[DFT-LDA] beta-InSe, point defect Cu_In, 1 out of 16: calculated occupied-unoccupied gap = 0.000 eV
[r2SCAN meta-GGA] hexagonal WSi2, point defect Ba_W, 1 out of 9: calculated occupied-unoccupied gap = 0.000 eV